At the DFT (PBEsol) level, SnSi2O6 [C2] (-2.4% isotropic strain within the (001) plane) (remark: doubtful) shows a directional harmonic mean hole mass ⟨1/mh*⟩⁻¹ of 3.219 m₀.